Calculated properties

| compound | case | theory | remark | result |
|---|---|---|---|---|
| bare W(110) surface | Mo(CO)6 adsorbed on a full inhibitor layer of benzenethiol (bound by PhSH → C6H5S* + ½ H2; 2.0 per nm²), less one molecule per cell,, A = 1.48 nm² per cell | transition-state theory on rev-vdW-DF2//r2SCAN+rVV10 | not checked against measurements; the adsorbed molecule has taken so much charge that it has all but reacted; with estimated vibrations | Arrhenius E_a for molecular desorption at 250 °C 4.87 eV; log10 of the molecular desorption rate constant in s⁻¹ at 150 °C -38.6; log10 of the molecular desorption rate constant in s⁻¹ at 250 °C -27.4; log10 of the molecular desorption rate constant in s⁻¹ at 350 °C -19.9 |
| amorphous MoO₃ slab with a surface OH density of 4.1 per nm², modeling the native oxide on molybdenum | tricarbonyl(trimethylenemethane)ruthenium adsorbed on a full inhibitor layer of butylphosphonic acid (bound by BuPO3H2 + OH* → PC4H10O3* + H2O; 3.4 per nm²), less one molecule per cell,, surface cell area 1.46 nm², p = 10 Pa | transition-state theory on HSE06-D3(BJ)//r2SCAN+rVV10 | not checked against measurements; a structure isn't fully relaxed; one patch of a glass that a learned potential made; the reference layer relaxed to a lower form; with estimated vibrations | log10 θ_mol,eq (fractional, non-reactive) at 250 °C -8.7 |
| bare TiN(100) | reaction C2H5S* → C2H4 + SH* at a full inhibitor layer of diethyl disulfide (bound by Et2S2 → 2 C2H5S*; 2.8 per nm²), 1.78 nm² cell | r2SCAN+rVV10 | this method missed its lab check on layers' densities and losses; a lower path may exist | activation energy 2.13 eV |
| Cu(100) with 0.5 ML Cl in fourfold hollows, c(2×2) | reaction Ru(tmm)(CO)3 → Ru(tmm)(CO)2* + CO* (and then CO leaves to the gas; Ru(tmm)(CO)3 = tricarbonyl(trimethylenemethane)ruthenium), A = 1.01 nm² per cell | optB88-vdW//r2SCAN+rVV10 | not checked against measurements | ΔE_r for forming the adsorbed products from the non-interacting reactants, with the surface annealed 0.44 eV; energy of the separated products relative to the separated reactants, with surface annealing 1.14 eV; byproduct desorption energy, E_des 0.70 eV |
| a-SiO₂ (4.1 OH/nm²) | reaction [C4H12NSi]* + CoCp(CO)2 → [C4H12NSi]Co(C5H5)(CO)* + CO (CoCp(CO)2 = dicarbonyl(cyclopentadienyl)cobalt) at a full inhibitor layer of bis(dimethylamino)dimethylsilane (bound by SiMe2(NMe2)2 + H* → SiC4H12N* + C2H7N; 2.1 per nm²), surface cell area 1.45 nm², p = 10 Pa | transition-state theory on optB88-vdW//r2SCAN+rVV10 | not checked against measurements; one patch of a glass that a learned potential made; the slab has a lower form; with estimated vibrations | log₁₀ of the net reaction rate per surface site (s⁻¹) at 150 °C, side reactions ignored -16.0; log₁₀ of the net reaction rate per surface site (s⁻¹) at 250 °C, side reactions ignored -13.0; log₁₀ of the net reaction rate per surface site (s⁻¹) at 350 °C, side reactions ignored -11.0 |
| amorphous HfO2 with 6.7 OH per nm² | HfCl4 adsorbed on a full inhibitor layer of butyl(dimethylamino)dimethylsilane (bound by SiMe2(nBu)(NMe2) + H* → SiC6H15* + C2H7N; 2.5 per nm²), less one molecule per cell,, 1.19 nm² cell | rev-vdW-DF2//r2SCAN+rVV10 | not checked against measurements; includes a rearrangement of the surface; one patch of a glass that a learned potential made | adsorption energy of the intact molecule, negative when bound -1.39 eV |
| a-Si₃N₄ slab terminated by NH₂ (4.3 nm⁻²) and NH (4.3 nm⁻²) | H2O adsorbed on a full inhibitor layer of 1,2,4-triazole (bound by triazole + NH2* → C2H2N3* + NH3; 3.4 per nm²), A = 1.16 nm² per cell | transition-state theory on optB88-vdW//r2SCAN+rVV10 | r2SCAN+rVV10 missed its lab check on layers' densities and losses; one patch of a glass that a learned potential made; the slab has a lower form | Arrhenius E_a for molecular desorption at 250 °C 0.65 eV; log10 of the molecular desorption rate constant in s⁻¹ at 150 °C 8.8; log10 of the molecular desorption rate constant in s⁻¹ at 250 °C 10.3; log10 of the molecular desorption rate constant in s⁻¹ at 350 °C 11.3; log10 of the molecular desorption rate constant in s⁻¹ at 450 °C 12.0 |
| model of the native oxide film on cobalt, wurtzite CoO(0001) with bridging OH at a surface density of 5.7 nm⁻² | reaction [C6H6N]* + Ru(tmm)(CO)3 → [C6H6N]Ru(tmm)(CO)2* + CO (Ru(tmm)(CO)3 = tricarbonyl(trimethylenemethane)ruthenium) at a full inhibitor layer of aniline (bound by aniline + OH* → C6H6N* + H2O; 3.6 per nm²), less one molecule per cell,, surface cell area 1.40 nm², p = 10 Pa | transition-state theory on HSE06-D3(BJ)//r2SCAN+rVV10 | not checked against measurements; a higher saddle may lie on the way; from a constrained structure, not a true saddle; the constraint may raise the top; with estimated vibrations | common logarithm of the forward reaction rate coefficient (per second, from the adsorbed state) at 250 °C -24.3 |
| H/Si(110) (1 H on each first-layer Si) | HfCl4 adsorbed, A = 1.25 nm² per cell | r2SCAN+rVV10 | - | shortest adsorbate–surface Hf–H distance (Hf of the adsorbate, H of the surface) 3.06 angstrom |
| bare TaN(100) (cubic, distorted) | 3-hexyne adsorbed, surface cell area 1.54 nm², p = 10 Pa | transition-state theory on r2SCAN+rVV10 | not checked against measurements; a structure isn't fully relaxed; the ideal slab's distortion is peculiar to this cell | log10 θ_mol,eq (fractional, non-reactive) at 250 °C 0.0 |
| bare Mo(110) surface | (2,4-dimethylpentadienyl)(ethylcyclopentadienyl)ruthenium adsorbed, A = 1.12 nm² per cell | transition-state theory on rev-vdW-DF2//r2SCAN+rVV10 | this method missed its lab check on desorption; crowded by its periodic images; the adsorbed molecule has a nearly broken bond | Arrhenius E_a for molecular desorption at 250 °C 3.67 eV; log10 of the molecular desorption rate constant in s⁻¹ at 150 °C -24.9; log10 of the molecular desorption rate constant in s⁻¹ at 250 °C -16.5; log10 of the molecular desorption rate constant in s⁻¹ at 350 °C -10.9; log10 of the molecular desorption rate constant in s⁻¹ at 450 °C -6.8 |
| amorphous Si₂N₂O functionalized with NH₂ at 1.7/nm², OH at 3.4/nm² and NH at 3.4/nm² | reaction Mo(PhEt)2 → Mo(PhEt)* + PhEt (Mo(PhEt)2 = bis(ethylbenzene)molybdenum), surface cell area 1.18 nm², p = 10 Pa | transition-state theory on HSE06-D3(BJ)//r2SCAN+rVV10 | r2SCAN+rVV10 missed its lab check on sticking probabilities; a lower path may exist; a spin crossing wasn't calculated; a structure isn't fully relaxed; crowded by its periodic images; its edge-sharing tetrahedra may be unusually reactive; one patch of a glass that a learned potential made; the products lie above the transition state; the saddle may be that of another motion; the slab has a lower form; with estimated vibrations | common logarithm of the forward reaction rate coefficient (per second, from the adsorbed state) at 250 °C -16.9 |